Computed values

formula	case	theory	remark	result
amorphous InZnO_x (In/Zn = 1/2)	O atom (bonded to 2 In and 1 Zn; 3.36 Å from the defect) at interstitial H (charge +1; as a hydroxyl; nearest metals Zn at 2.3 Å, Zn at 2.5 Å, In at 2.7 Å, In at 2.7 Å and In at 2.7 Å)	LAK on r2SCAN geometries	such values missed their lab check; a learned potential made the glass	¹⁷O QCC (C_Q) 2.60 MHz
cubic Sc2O3	substitutional As on the O site	DD-RSH-CAM	an unsure finite-size correction; the carriers may be the host's own; a charge may not be stable; the host's gap may be too wide; this method missed its lab check	trap level Et − Ev (7+/5+) 1.36 eV; trap depth Ec − Et (7+/5+) 5.92 eV